Calculated properties

At the optB88-vdW//r²SCAN+rVV10 level, the reaction [C6H6O3P]* + HfCl4 → Cl* + [C6H6O3P]HfCl3* at a full inhibitor layer of phenylphosphonic acid (bound by PhPO3H2 + OH* → PC6H5O3* + H* + H2O; 3.3 per nm²) on a-HfO2 with a surface OH coverage of 6.7 per nm² (A = 1.19 nm² per cell) (remark: not checked against measurements; one patch of a glass that a learned potential made; the top may be a constrained point on the way into the layer; the top of the way in, as none of the reaction's own was located) shows a transition-state energy relative to the separated reactants of -0.59 eV.